Computed values

Q: What does r²SCAN give for Se_Al in orthorhombic YAlO3 [Pnma] (site fraction 1/8)?
A: The theoretical HOMO-LUMO gap is 1.158 eV.